[r2SCAN meta-GGA] Hf2Ni2Cu [Immm, No. 71]: V/N = 15.1 Å^3/atom
[r2SCAN+U+rVV10] TlCoMnCl6 [P1, No. 1]: manganese electric field gradient (V_zz) = -3.10 ×10²¹ V/m², η_Q(Mn) = 0.28, modulus of the manganese nuclear quadrupole coupling e²Qq/h = 24.7 MHz, highest Mn NQR frequency = 7.30 MHz
[HSE06 hybrid DFT] BaRuOF4 [Pbcm, No. 57]: computed electronic band gap = 2.02 eV
[r2SCAN meta-GGA] TlCuCrS3 [P21/m]: computed SOC-corrected band gap = 0.00 eV
[r2SCAN meta-GGA] Ca2Au4Zn3In [P-4m2]: unscreened Drude plasma frequency ħω_p = 5.25 eV, unscreened plasma energy (minimum over polarisation directions) = 3.66 eV, first (lowest) plasmon energy = 8.23 eV, plasmonic quality factor −ε_1/ε_2 at 633 nm = 1.6, solar absorptivity of the opaque material = 22 %, luminous transmittance T_lum for a 10 nm thin film = 35 %
[r2SCAN meta-GGA] PtAg4 [R-3m]: mean imaginary part of the interband dielectric function from 800 to 2500 nm = 28
[r2SCAN+rVV10] SrVP [P4/nmm, No. 129]: mean imaginary part of the interband dielectric function from 800 to 2500 nm = 18
[r2SCAN meta-GGA] V3Mn2Rh [P4/mmm, No. 123]: 3d orbital population per V atom (occupied states) = 3.9, band center ε_3d − E_F of occupied V states = -2.14 eV, 3d orbital population per Mn atom (occupied states) = 5.8, band center ε_3d − E_F of occupied Mn states = -2.67 eV, 4d orbital population per Rh atom (occupied states) = 8.3, band center ε_4d − E_F of occupied Rh states = -3.55 eV